Simulation summary

Within r²SCAN+D3(BJ), trigonal H1 Mg1 P1 Ra1 (P3m1, #156) (+1% biaxial strain in the (0001) plane) is found to have a static εr of 14.0.
Within r²SCAN, rhombohedral Al2 Ga1 In1 N4 (R-3m, #166) is found to have a lattice constant a of 2.999 angstrom, a c-axis lattice parameter of 29.66 angstrom, a D_calc of 6.352 g/cc, a mean nearest-neighbour (NN) spacing of 2.094 angstrom, a d_min(N–first shell) of 2.054 angstrom and a maximum distance from N to its first-shell neighbors of 2.267 angstrom.
antiperovskite Sc₃InN (-3.6% uniaxial strain along [110]) was studied in PET-OMat-S (machine-learned potential), where its lowest zone-centre optic mode frequency (negative when imaginary) equals 141.8 cm-1.
Ga3BP4 (R3m) was studied in EV93, where its average electron effective mass equals 0.26 m_e.
Within r²SCAN, tetragonal Nb1 Rb1 Se4 Tl2 (I-42m, #121) is found to have a volume of 33.0 Å3/atom.
Within r²SCAN, Sc4SnO8 (C2/m) (on the lattice of Sc4GeO8) is found to have a lowest zone-centre optic mode frequency (negative when imaginary) of 106.8 cm-1, an average high-frequency dielectric constant of 4.047 and a long-wavelength index of refraction (isotropic average) of 2.012.
Within PBEsol, Ba2Cd3AgGe4 (C222) is found to have a volume of 23.6 Å3/atom.
Within PET-OMAD-S (machine-learned potential), trigonal Li1 S2 Y1 (P-3m1, #164) is found to have a bulk modulus B of 46 GPa.